Computed values

In$_{3}$Ga$_{3}$P$_{2}$As$_{4}$ [P3m1], neutral P-on-Ga antisite defect (PGa) (site 3 of 3), 48-atom supercell by vdW-DF3-opt2 -> theoretical HOMO-LUMO gap 0.000 eV